| crystal | space group | method | result |
|---|---|---|---|
| Y3Al11 | Immm, orthorhombic | DFT-r2SCAN | mean Bader basin volume (Y) 16.7 Å³; mean Bader basin volume (Al) 20.0 Å³ |
| Mg3Rh4Sn4 | Immm, orthorhombic | DFT-r2SCAN | mean Bader basin volume (Mg) 6.2 Å³; mean Bader basin volume (Rh) 24.9 Å³; mean Bader basin volume (Sn) 21.0 Å³ |
| Rh3Pt5 | Cmmm, orthorhombic | DFT-r2SCAN | mean Bader basin volume (Rh) 13.5 Å³; mean Bader basin volume (Pt) 15.5 Å³ |
| Ba2NiZn2 | R-3m, rhombohedral | DFT-r2SCAN | mean Bader basin volume (Ba) 41.8 Å³; mean Bader basin volume (Ni) 20.7 Å³; mean Bader basin volume (Zn) 19.2 Å³ |
| Ba2PdAuIn4 | Amm2, orthorhombic | DFT-r2SCAN | mean Bader basin volume (Ba) 29.1 Å³; mean Bader basin volume (Pd) 24.9 Å³; mean Bader basin volume (Au) 28.3 Å³; mean Bader basin volume (In) 28.4 Å³ |
| Zn2GaV3O8 | R-3, rhombohedral | r2SCAN+U | mean Bader basin volume (Zn) 10.7 Å³; mean Bader basin volume (Ga) 6.9 Å³; mean Bader basin volume (V) 7.8 Å³; mean Bader basin volume (O) 12.0 Å³ |
| Sc2FeCu | P4/mmm | DFT-r2SCAN | mean Bader basin volume (Sc) 11.6 Å³; mean Bader basin volume (Fe) 22.1 Å³; mean Bader basin volume (Cu) 22.0 Å³ |
| L21 GdAg2In | - | DFT-r2SCAN | mean Bader basin volume (Gd) 17.7 Å³; mean Bader basin volume (Ag) 22.5 Å³; mean Bader basin volume (In) 22.9 Å³ |